DFT results

HfV3N4 [Pm-3m, #221] by r2SCAN+D3(BJ) → D(E) averaged from about 0.4 eV below to about 0.4 eV above E_F 0.828 states/eV per atom
ScCu6Si2 [P4/mmm, #123], neutral oxygen interstitial, calculated in a cell of 36 atoms by optB88-vdW → D(E) averaged from about 0.4 eV below to about 0.4 eV above E_F 0.330 states/eV per atom
monoclinic Pt3Si, substitutional antimony impurity at the silicon site, 1/8 substitution by GGA-PBEsol → D(E) averaged from about 0.4 eV below to about 0.4 eV above E_F 0.329 states/eV per atom
Y2NiZn [Fm-3m, #225] by TPSS → D(E) averaged from about 0.4 eV below to about 0.4 eV above E_F 0.703 states/eV per atom
Au5Ag3In6Sn2 [Pmm2, #25], neutral tin-site vacancy (next to 1 Ag and 6 Au), calculated in a cell of 32 atoms by GGA-PBEsol (remark: doubtful) → D(E) averaged from about 0.4 eV below to about 0.4 eV above E_F 0.349 states/eV per atom
Hf3Zr3TaN8 [R-3m, #166], neutral zirconium-site vacancy, calculated in a cell of 30 atoms by r²SCAN → D(E) averaged from about 0.4 eV below to about 0.4 eV above E_F 0.196 states/eV per atom
Sc3Ir2Cu [Cmmm, #65] by r2SCAN+SOC → D(E) averaged from about 0.4 eV below to about 0.4 eV above E_F 0.488 states/eV per atom
PdCu2Si [Fmmm, #69] by r²SCAN → D(E) averaged from about 0.4 eV below to about 0.4 eV above E_F 0.301 states/eV per atom
MgSc2Sn [P4/mmm, #123] by MS-B86bl → D(E) averaged from about 0.4 eV below to about 0.4 eV above E_F 0.926 states/eV per atom
VW2Si6 [I4/mmm, #139] by HSE12 → D(E) averaged from about 0.4 eV below to about 0.4 eV above E_F 0.187 states/eV per atom
Na8Cu5O10 [Cm, #8], neutral copper-site vacancy (site 2 of 3), calculated in a cell of 46 atoms by GGA-PBEsol → D(E) averaged from about 0.4 eV below to about 0.4 eV above E_F 0.277 states/eV per atom, spin polarisation near the Fermi level 22.12 %, net magnetic moment of the simulation cell (spin only) 2.527 μB, maximum spin magnetic moment on a single atom 0.261 μB
SrCaInN [Cmcm, #63], substitutional barium impurity at the calcium site, 1/8 substitution by GGA-PBEsol → D(E) averaged from about 0.4 eV below to about 0.4 eV above E_F 0.378 states/eV per atom